Calculated properties

The reaction O-H* + AlMe3 → O-AlMe2* + CH4 (first ligand exchange) on α-quartz SiO2(0001) carrying 9.7 geminal silanols per nm² of surface (cell cross-section 1.44 nm² parallel to the surface) was studied in transition-state theory on HSE06-D3(BJ)//r²SCAN+rVV10 (remark: r2SCAN+rVV10 missed its lab check on barriers), where its log10 of the rate of crossing the barrier in s⁻¹ (from the gas at 1 Torr, per free site, 100 °C) equals 4.5, its log10 of the rate of crossing the barrier in s⁻¹ (from the gas at 1 Torr, per free site, 200 °C) equals 3.3, its log10 of the rate of crossing the barrier in s⁻¹ (from the gas at 1 Torr, per free site, 300 °C) equals 2.6, its log10 of the rate of crossing the barrier in s⁻¹ (from the gas at 1 Torr, per free site, 400 °C) equals 2.1, its log10 of the rate constant of crossing the barrier in s⁻¹ (from the adsorbed state, 100 °C) equals 5.3 and its log10 of the rate constant of crossing the barrier in s⁻¹ (from the adsorbed state, 200 °C) equals 6.8.
Within transition-state theory on HSE06-D3(BJ)//r²SCAN+rVV10, the etch step (*Ge)2(*GeH)Ge(CH3) + H2O(g) → (*Ge)2Ge(CH3)(OH) + *GeH2 (H2O breaking the Ge-Ge dimer bond) on germanium (100) surface in the 2×1 reconstruction with one hydrogen atom at each end of every dimer (computational cell spanning 1.28 nm² in the surface plane) (remark: r2SCAN+rVV10 missed its lab check on barriers) is found to have a log10 of the rate of crossing the barrier in s⁻¹ (from the gas at 1 Torr, per free site, 25 °C) of -18.9, a log10 of the rate of crossing the barrier in s⁻¹ (from the gas at 1 Torr, per free site, 250 °C) of -9.7, a log10 of the rate of crossing the barrier in s⁻¹ (from the gas at 1 Torr, per free site, 600 °C) of -4.7, a log10 of the rate constant of crossing the barrier in s⁻¹ (from the adsorbed state, 25 °C) of -12.6 and a log10 of the rate constant of crossing the barrier in s⁻¹ (from the adsorbed state, 250 °C) of -2.5.